Simulation summary

crystal & symmetry & case & method & calculated bandgap [eV] \\
\hline
BaSe2O5 & C2/c & - & rVV10 & 2.9 \\
InMgCa₃ & Cmcm, #63 & - & HSE12s & 0.0 \\
Ni₃Pt₂ & I4/mmm, #139 & - & HSE & 0.0 \\
BaPdS2 & - & (110) film, about 11 Å thick, with Pb for the outermost Ba & WC & 0.7 \\